DFT results

formula  space group  system  method  avg. 1NN radial relaxation around the defect (+ outward, − inward) [angstrom]  displacement d$_{max}$ of the most displaced host atom [angstrom]
In$_{2}$MgO$_{6}$V  R3  neutral vanadium-on-Mg antisite defect, supercell size: 40 atoms  r2SCAN  -0.080  0.095